{"formula": "a-Ga2O3", "case": "Ga atom (bonded to 5 O; 3.68 Å from the defect) at an O vacancy (charge +2; the missing O was bonded to 3 Ga; nearest metals Ga at 2.4 Å, Ga at 2.5 Å, Ga at 2.7 Å, Ga at 3.1 Å and Ga at 3.7 Å)", "xc": "DFT-r2SCAN", "remark": "such values missed their lab check; a learned potential made the glass; includes a lasting rearrangement of the glass", "quadrupole coupling C_Q of ⁷¹Ga [MHz]": 7.4, "field-gradient asymmetry η": 0.80}
{"formula": "a-GaZnO (Ga:Zn = 1:2)", "case": "Ga atom (bonded to 4 O; 3.16 Å from the defect) at interstitial H (charge -1; as H on metal; nearest metals Zn at 1.6 Å, Zn at 1.7 Å, Zn at 2.9 Å, Zn at 3.1 Å and Ga at 3.2 Å)", "xc": "HSE06 on r2SCAN geometries", "remark": "such values missed their lab check; a learned potential made the glass; usually not the lowest form at this charge", "quadrupole coupling C_Q of ⁷¹Ga [MHz]": 18.2}
{"formula": "a-GaZnO (Ga:Zn = 1:1)", "case": "Ga atom (bonded to 4 O at 1.80 to 1.88 Å) (the higher in coupling of 2 such), defect-free, melt-quenched sample 6", "xc": "r2SCAN with semicore states", "remark": "such values missed their lab check; a learned potential made the glass; the sign means little, as η is near 1", "quadrupole coupling C_Q of ⁷¹Ga [MHz]": -11.6}
{"formula": "amorphous In-Ga oxide (In:Ga = 1:2)", "case": "Ga atom (bonded to 4 O at 1.82 to 1.88 Å) (the lower in coupling of 2 such), defect-free, quenched sample 5", "xc": "LAK on r2SCAN geometries", "remark": "such values missed their lab check; a learned potential made the glass", "quadrupole coupling C_Q of ⁷¹Ga [MHz]": -13.6}
{"formula": "a-InGaO (In:Ga = 1:1)", "case": "Ga atom (bonded to 4 O at 1.80 to 1.92 Å), defect-free, melt-quenched sample 6", "xc": "LAK on r2SCAN geometries", "remark": "such values missed their lab check; a learned potential made the glass; the sign means little, as η is near 1", "quadrupole coupling C_Q of ⁷¹Ga [MHz]": -26.0}
{"formula": "amorphous In-Ga oxide (In:Ga = 1:5)", "case": "Ga atom (bonded to 4 O; 3.92 Å from the defect) at an O vacancy with one H 2.9 Å away (charge -1; as H on metal; the missing O was bonded to 4 Ga; the metals nearest to the vacant site are Ga at 1.4 Å, Ga at 1.5 Å, Ga at 2.4 Å, Ga at 3.5 Å and Ga at 3.8 Å)", "xc": "HSE06 on r2SCAN geometries", "remark": "such values missed their lab check; a learned potential made the glass; metals trap two of the electrons, and in HSE06 such forms are almost never as stable as charge +1", "quadrupole coupling C_Q of ⁷¹Ga [MHz]": 23.5}
{"formula": "a-GaZnO (Ga:Zn = 2:1)", "case": "Ga atom (bonded to 5 O; 3.43 Å from the defect) at interstitial H (charge +1; as a hydroxyl; nearest metals Ga at 2.2 Å, Ga at 2.4 Å, Ga at 2.6 Å, Ga at 3.1 Å and Zn at 3.3 Å)", "xc": "DFT-r2SCAN", "remark": "such values missed their lab check; a learned potential made the glass", "quadrupole coupling C_Q of ⁷¹Ga [MHz]": -8.6, "field-gradient asymmetry η": 0.37}
{"formula": "amorphous In-Ga-Zn oxide (In:Ga:Zn = 1:2:1)", "case": "Ga atom (bonded to 4 O; 3.06 Å from the defect) at an O vacancy (charge +2; the missing O was bonded to 1 In, 1 Ga and 1 Zn; nearest metals Zn at 2.4 Å, Ga at 2.8 Å, In at 2.9 Å, Ga at 3.1 Å and Ga at 3.2 Å)", "xc": "DFT-r2SCAN", "remark": "such values missed their lab check; a learned potential made the glass; the sign means little, as η is near 1", "quadrupole coupling C_Q of ⁷¹Ga [MHz]": -16.1, "field-gradient asymmetry η": 0.92}
{"formula": "a-GaZnO (Ga:Zn = 5:1)", "case": "Ga atom (bonded to 4 O; 3.76 Å from the defect) at interstitial H (charge +1; as a hydroxyl; nearest metals Ga at 2.4 Å, Ga at 2.5 Å, Ga at 2.5 Å, Zn at 3.0 Å and Ga at 3.1 Å)", "xc": "DFT-r2SCAN", "remark": "such values missed their lab check; a learned potential made the glass; the sign means little, as η is near 1", "quadrupole coupling C_Q of ⁷¹Ga [MHz]": -30.2, "field-gradient asymmetry η": 0.90}
{"formula": "amorphous In-Ga-Zn-O (In:Ga:Zn = 3:1:1)", "case": "Ga atom (bonded to 5 O; 3.49 Å from the defect) at an O vacancy with one H 3.6 Å away (charge -1; as H on metal; the missing O was bonded to 2 In and 1 Zn; the metals nearest to the vacant site are In at 1.6 Å, In at 2.1 Å, In at 2.2 Å, Zn at 2.6 Å and Zn at 3.1 Å)", "xc": "DFT-r2SCAN", "remark": "such values missed their lab check; a learned potential made the glass; it may ionize in a larger cell; metals trap two of the electrons, and in HSE06 such forms are almost never as stable as charge +1; the sign means little, as η is near 1", "quadrupole coupling C_Q of ⁷¹Ga [MHz]": 22.5, "field-gradient asymmetry η": 0.95}
{"formula": "amorphous In-Ga-Zn-O (In:Ga:Zn = 1:1:2)", "case": "Ga atom (bonded to 4 O; 3.89 Å from the defect) (the higher in coupling of 2 such) at an O vacancy holding one H (charge +1; as H on metal; the missing O was bonded to 1 In and 2 Zn; nearest metals Zn at 1.9 Å, Zn at 1.9 Å, In at 2.8 Å, Ga at 3.2 Å and Ga at 3.4 Å)", "xc": "LAK on r2SCAN geometries", "remark": "such values missed their lab check; a learned potential made the glass", "quadrupole coupling C_Q of ⁷¹Ga [MHz]": 28.4}
{"formula": "amorphous In-Ga-Zn-O (In:Ga:Zn = 3:2:1)", "case": "Ga atom (bonded to 4 O at 1.83 to 1.88 Å) (the higher in coupling of 2 such), defect-free, melt-quenched sample 3", "xc": "r2SCAN with semicore states", "remark": "such values missed their lab check; a learned potential made the glass; the sign means little, as η is near 1", "quadrupole coupling C_Q of ⁷¹Ga [MHz]": 20.5}
{"formula": "a-InGaO (In:Ga = 3:1)", "case": "Ga atom (bonded to 4 O; 2.45 Å from the defect) at interstitial H (charge +1; as a hydroxyl; nearest metals Ga at 2.5 Å, In at 2.5 Å, In at 2.6 Å, In at 2.6 Å and In at 3.1 Å)", "xc": "DFT-r2SCAN", "remark": "such values missed their lab check; a learned potential made the glass", "quadrupole coupling C_Q of ⁷¹Ga [MHz]": 22.3, "field-gradient asymmetry η": 0.55}
{"formula": "amorphous In-Ga-Zn-O (In:Ga:Zn = 1:4:1)", "case": "Ga atom (with a share of the trapped electrons; neighbours O at 1.89, 1.94 and 1.95 Å; nearest metal Ga at 2.60 Å; 2.54 Å from the defect) at interstitial H (charge -1; as a hydroxyl; nearest metals Ga at 2.4 Å, Ga at 2.4 Å, Ga at 2.5 Å, In at 2.6 Å and Ga at 2.8 Å)", "xc": "LAK on r2SCAN geometries", "remark": "such values missed their lab check; a learned potential made the glass; metals trap two of the electrons, and in HSE06 such forms are almost never as stable as charge +1; includes a lasting rearrangement of the glass", "quadrupole coupling C_Q of ⁷¹Ga [MHz]": 34.8, "field-gradient asymmetry η": 0.47}
{"formula": "amorphous In-Ga-Zn oxide (In:Ga:Zn = 2:1:3)", "case": "Ga atom (bonded to 5 O; 3.47 Å from the defect) at interstitial H (charge +1; as a hydroxyl; nearest metals Zn at 2.3 Å, Zn at 2.5 Å, Zn at 2.5 Å, Zn at 2.6 Å and Ga at 2.8 Å)", "xc": "DFT-r2SCAN", "remark": "such values missed their lab check; a learned potential made the glass", "quadrupole coupling C_Q of ⁷¹Ga [MHz]": 18.9, "field-gradient asymmetry η": 0.54}
{"formula": "a-InGaO (In:Ga = 2:1)", "case": "Ga atom (bonded to 4 O; to 5 O without the defect; 2.81 Å from the defect) at an O vacancy (charge +2; the missing O was bonded to 3 Ga; nearest metals Ga at 2.2 Å, Ga at 2.5 Å, Ga at 2.6 Å, Ga at 2.8 Å and Ga at 3.1 Å)", "xc": "DFT-r2SCAN", "remark": "such values missed their lab check; a learned potential made the glass; the structure isn't a minimum in HSE06", "quadrupole coupling C_Q of ⁷¹Ga [MHz]": 33.5, "field-gradient asymmetry η": 0.83}
{"formula": "amorphous In-Ga-Zn-O (In:Ga:Zn = 2:3:1)", "case": "Ga atom (bonded to 4 O; 3.88 Å from the defect) at an O vacancy (charge 0; the missing O was bonded to 1 In and 2 Ga; nearest metals Ga at 1.6 Å, In at 1.7 Å, Ga at 2.2 Å, Zn at 2.9 Å and In at 3.1 Å)", "xc": "HSE06 on r2SCAN geometries", "remark": "such values missed their lab check; a learned potential made the glass", "quadrupole coupling C_Q of ⁷¹Ga [MHz]": -25.0}
{"formula": "amorphous In-Ga-Zn-O (In:Ga:Zn = 5:1:3)", "case": "Ga atom (bonded to 4 O at 1.79 to 1.87 Å), defect-free, melt-quenched sample 5", "xc": "r2SCAN with semicore states", "remark": "such values missed their lab check; a learned potential made the glass", "quadrupole coupling C_Q of ⁷¹Ga [MHz]": 8.8}
{"formula": "amorphous In-Ga-Zn-O (In:Ga:Zn = 1:3:2)", "case": "Ga atom (bonded to 6 O; to 5 O without the defect; 2.44 Å from the defect) at interstitial H (charge -1; as a hydroxyl; nearest metals Zn at 2.4 Å, Ga at 2.4 Å, In at 2.7 Å, Zn at 2.8 Å and Zn at 2.8 Å)", "xc": "DFT-r2SCAN", "remark": "such values missed their lab check; a learned potential made the glass; metals trap two of the electrons, and in HSE06 such forms are almost never as stable as charge +1; the sign means little, as η is near 1", "quadrupole coupling C_Q of ⁷¹Ga [MHz]": 15.3, "field-gradient asymmetry η": 0.93}
{"formula": "amorphous In-Ga-Zn-O (In:Ga:Zn = 1:3:6)", "case": "Ga atom (with a share of the trapped electrons; neighbours O at 1.88, 1.88 and 1.95 Å; nearest metal Ga at 2.43 Å; 2.11 Å from the defect) at an O vacancy holding one H (charge -1; as H on metal; the missing O was bonded to 1 Ga and 3 Zn; nearest metals Zn at 1.9 Å, Zn at 2.0 Å, Ga at 2.1 Å, Zn at 2.7 Å and Ga at 2.8 Å)", "xc": "HSE06 on r2SCAN geometries", "remark": "such values missed their lab check; a learned potential made the glass; metals trap two of the electrons, and in HSE06 such forms are almost never as stable as charge +1; the sign means little, as η is near 1", "quadrupole coupling C_Q of ⁷¹Ga [MHz]": 30.8, "field-gradient asymmetry η": 0.99}